Computed values

Q: What does r2SCAN+rVV10 give for wurtzite AlN doped with 33.3% Ga on the cation sites (fully relaxed, single Al₃₂Ga₁₆N₄₈ SQS, single domain) (remark: not checked against measurements)?
A: The piezoelectric stress coefficient e33 is 1.20 C/m2, the piezoelectric stress coefficient e31 is -0.54 C/m2, the piezoelectric stress coefficient e15 is -0.33 C/m2 and the e31,f piezoelectric coefficient of a substrate-clamped film is -0.84 C/m2.

Q: What does B2GP-PLYP-D3(BJ)//ωB97X-D3(BJ) give for the gas-phase dissociative ionization e⁻ + ZrCp(OH) → ZrCp + OH⁺ + 2 e⁻ (remark: not checked against measurements; a ground state's spin is unsure)?
A: The E_th (thermochemical, 0 K) is 18.75 eV.

Q: What does rev-vdW-DF2 give for the reaction hfac* → CHC(CF3)O* + CF3CO* on Ir(111) (hfac: hexafluoroacetylacetonate) (remark: not checked against measurements)?
A: The reaction energy with each species adsorbed separately is -0.39 eV.

Q: What does PBE0-D3(BJ)//ωB97X-D3(BJ) give for the gas-phase dissociative electron attachment e⁻ + CrO2Cl → CrOCl⁻ + O (remark: not checked against measurements; the double hybrid and the other functionals disagree)?
A: The E_th (thermochemical, 0 K) is 2.28 eV.

Q: What does PBE0-D3(BJ)//ωB97X-D3(BJ) give for the gas-phase dissociative ionization e⁻ + Rh(acac)(C2H4) → Rh(acac) + C2H4⁺ + 2 e⁻ (acac: acetylacetonato) (remark: not checked against measurements; a ground state's spin is unsure)?
A: The E_th (thermochemical, 0 K) is 12.15 eV.

Task: estimate the transition-state theory on r2SCAN+rVV10 result for the reaction O-Hf(NEtMe)3* + H2 → O-HfH(NEtMe)2* + HNEtMe (co-reactant's ligand exchange; following O-H* + Hf(NEtMe)4 → O-Hf(NEtMe)3* + HNEtMe; the grafted Hf is bonded to one O and one OH of the surface) on α-cristobalite SiO2(101) with 4.9 single silanols per nm² (1.63 nm² cell) (remark: this method missed its lab check on barriers; a lower path may exist; the products lie above the transition state).
Answer: base-10 logarithm of the per-site rate (s⁻¹, per free site) of barrier crossing from the gas at 1 Torr and 100 °C -10.0, base-10 logarithm of the per-site rate (s⁻¹, per free site) of barrier crossing from the gas at 1 Torr and 200 °C -7.1, base-10 logarithm of the per-site rate (s⁻¹, per free site) of barrier crossing from the gas at 1 Torr and 300 °C -5.3 and base-10 logarithm of the per-site rate (s⁻¹, per free site) of barrier crossing from the gas at 1 Torr and 400 °C -4.0

Task: estimate the RPBE//rev-vdW-DF2 result for splitting of Ni(PF₃)₄* into Ni(PF₃)₃* + PF₃* on the mixed nickel/silicon-terminated NiSi(111) surface (remark: the reactant is unbound in this method, so this means little).
Answer: E_TS − E_IS, with the adsorbed reactant as initial state 1.56 eV

Q: What does DFT-PBEsol give for the band of the rock of SiH2 bonded to Cl and Ge (one mode per cell) at the reacting site after the step SiH2Cl2(g) → SiH2Cl* + Cl* (at two bonded surface atoms (bare Ge and bare Ge)) on otherwise hydrogen-covered silicon (110) face (1.3 nm² surface cell) (remark: the product may have lower forms)?
A: The band position (harmonic approximation) is 451 1/cm.

Q: What does DFT-PBEsol give for diffusion of interstitial Hf in zinc-blende SiGe (an ordered alloy, path: the lowest for long-range travel, charge +1) (remark: a change of spin could lower the barrier; not checked against measurements)?
A: The lowest principal component of the activation elastic dipole tensor, transition state minus the orientation average of the ground state (positive if the crystal expands) is 0.7 eV, the second-largest eigenvalue of the migration dipole tensor P_sad − ⟨P_gs⟩, ground state averaged over its orientations, positive sign for dilation is 8.5 eV and the highest principal value of the activation elastic dipole tensor (saddle point minus orientation-averaged ground state, positive for expansion) is 8.5 eV.

Q: What does PBE0-D3(BJ) give for the gas-phase reaction SiF3(NiPr2) → SiF3 + NiPr2?
A: The reactant Si-N distance to the leaving group is 1.673 angstrom, the Wiberg-Mayer bond order to the leaving group (total) is 0.91, the relaxed stretching force constant of the bond being broken is 515 N/m, the Σq_Bader over the atoms of the leaving ligand, reactant state is -0.73 e and the bond snapping energy (electronic, unrelaxed fragments) is 452 kJ/mol.

Q: What does ωB97M-V/C-PCM//B3LYP-D4 with no outer waters give for the ligand-exchange equilibrium [WO₃(OH)]⁻ + H₄SiO₄ ⇌ [WO₃(H₃SiO₄)]⁻ + H₂O in water (ligand, in any protonation state: silicate) (remark: not checked against measurements, and ωB97M-V/SMD's mean absolute error on binding constants is 8.1 log units)?
A: The decimal logarithm of the equilibrium constant K at 25 °C is 1.1.

Q: What does DFT-r2SCAN give for a nearest-neighbor Hᵢ–Hᵢ pair in alpha-SnO (charge state +2) (remark: such values missed their lab check, which had only other elements)?
A: The Sn 3d binding energy shift relative to defect-free bulk in the initial-state approximation (single atom 2.0 Å from the defect centre) is 0.41 eV, the Sn 3d binding energy shift relative to defect-free bulk in the initial-state approximation (single atom 2.1 Å from the defect centre) is 0.41 eV, the Sn 3d binding energy shift relative to defect-free bulk in the initial-state approximation (single atom 2.8 Å from the defect centre) is 0.35 eV, the Sn 3d binding energy shift relative to defect-free bulk in the initial-state approximation (single atom 3.0 Å from the defect centre) is 0.60 eV, the Sn 3d binding energy shift relative to defect-free bulk in the initial-state approximation (single atom 4.0 Å from the defect centre) is 0.24 eV and the Sn 3d binding energy shift relative to defect-free bulk in the initial-state approximation (single atom 4.4 Å from the defect centre) is 0.23 eV.

Task: estimate the PW6B95-D3(BJ)//ωB97X-D3(BJ) result for the product complex of the gas-phase reaction Si(CH3)3(OCH3) + Si(OH)(OSiH3)3 → Si(CH3)3(OSi(OSiH3)3) + CH3OH (singlet; second reactant: a molecular model of a lone silanol; surface modeled: silica) (remark: not checked against measurements).
Answer: enthalpy at 298 K with respect to the infinitely separated reactants -60.1 kJ/mol

Task: estimate the scalar-relativistic ωB97M-V result for the beryllium–iron neutral-atom pair in isolation (lowest-energy state found, with respect to the isolated atoms) (remark: not checked against measurements).
Answer: V(r = 0.35 Å) 618.7 eV, V(r = 0.4 Å) 438.7 eV, V(r = 0.45 Å) 321.6 eV, V(r = 0.5 Å) 240.8 eV, V(r = 0.6 Å) 137.3 eV and V(r = 0.7 Å) 78.21 eV

Task: estimate the r2SCAN+rVV10 result for the reaction Si-O + HF → Si-F + H-O of one molecule with one Si-O bond in 7 at.% F-doped silica glass (SiOF) modeled as Si₃₆F₈O₆₈ (at one typical 1.62 Å bond of the attacked SiO4 unit, leaving O shared by 2 Si with a bond angle of 142°, product-state values) (remark: the glass is a bond-switching model).
Answer: separation between the Si under attack and the departing O 2.99 angstrom, d(Si–F) between the attacked atom and the F from the molecule 1.60 angstrom, F(molecule)–H(transferred) distance 1.98 angstrom and r(leaving O···transferred H) 0.97 angstrom

Q: What does ωB97M-V//ωB97X-D3(BJ) give for the electron-induced heterolytic cleavage MoO₂S → MoOS⁺ + O⁻ in the gas phase (remark: not checked against measurements)?
A: The E_th (thermochemical, 0 K) is 12.48 eV.

Task: estimate the RPBE//rev-vdW-DF2 result for the surface reaction SiH₂CH₃(a) → CH₃(a) + SiH₂(a) over Si-terminated IrSi(011) (axes b < a < c) (remark: not checked against measurements).
Answer: reaction energy with each species adsorbed separately -0.23 eV

Task: estimate the rev-vdW-DF2//r2SCAN+rVV10 result for MoO2Cl2 adsorbed on a full inhibitor layer of 1,2,4-triazole (bound by triazole → C2H2N3* + ½ H2; 5.6 per nm²), less one molecule per cell, on clean TiN (100) facet (surface cell area 1.78 nm²) (remark: not checked against measurements).
Answer: E_ads of the molecule (negative = bound) -1.33 eV

Task: estimate the HSE06 on r2SCAN geometries result for an O atom (bonded to 2 In and 2 Zn; 2.91 Å from the defect) at interstitial H (charge -1; as a hydroxyl; nearest metals Zn at 2.3 Å, Ga at 2.5 Å, In at 2.5 Å, Zn at 2.7 Å and Ga at 2.8 Å) in a-In–Ga–Zn–O with cation ratio In:Ga:Zn = 4:1:1 (remark: such values missed their lab check; a learned potential made the glass; it may ionize in a larger cell; metals trap two of the electrons, and in HSE06 such forms are almost never as stable as charge +1; the sign means little, as η is near 1).
Answer: ¹⁷O quadrupolar coupling constant C_Q -2.09 MHz

Task: estimate the harmonic transition-state theory on r2SCAN+rVV10//rev-vdW-DF2 result for the reaction Al(CH3)2(Cp)* → Al(CH3)(Cp)* + CH3* on Al/Ir-terminated IrAl(110) (remark: the same calculation in rev-vdW-DF2 missed its lab check on barriers; close to its periodic image, so may depend on the cell's size).
Answer: log10(k_1/s⁻¹), forward step, T = 200 °C 10.7, log10(k_1/s⁻¹), forward step, T = 300 °C 11.1, log10(k_1/s⁻¹), forward step, T = 400 °C 11.4, common logarithm of the rate constant of the back reaction in s⁻¹ per site, at 300 °C and unit coverages 7.7 and log10 of the reactive sticking probability at 300 °C 0.0

Task: estimate the r2SCAN-D4/SMD//B3LYP-D4 result for the Ge–F bond-breaking reaction of Ge(OH)₃-F with HCl in water (microsolvated by 3 additional H2O, c(preassociated etchant) = 1 mol/L, associative path) (remark: this method missed its lab check; the change with temperature is unreliable).
Answer: decadic logarithm of the Eyring–Polanyi rate per bond in s⁻¹ at 80 °C with the pre-formed etchant complex at 1 mol dm⁻³ 7.4

Q: What does ωB97X-D3(BJ) give for gaseous PbCl3⁻ (singlet, anion of: lead trichloride)?
A: The distance from central Pb to ligand Cl is 2.548 angstrom, the smallest angle subtended at lead by two bonded chlorine atoms is 98 degrees and the max. bond angle Cl-Pb-Cl is 99 degrees.

Task: estimate the PBE0-D3(BJ)//ωB97X-D3(BJ) result for the dissociative (e,2e) ionization of gas-phase GeF₂(OH)₂ to OH⁺ and neutral GeF₂(OH) (remark: not checked against measurements).
Answer: E_th (thermochemical, 0 K) 17.22 eV

Q: What does CCSD(T)//ωB97X-D3(BJ) give for the process H₂CN(g) + e⁻ → CH₂(g) + N⁺(g) + 2e⁻ (parent molecule: methaniminyl radical) (remark: not checked against measurements)?
A: The E_th (thermochemical, 0 K) is 20.79 eV.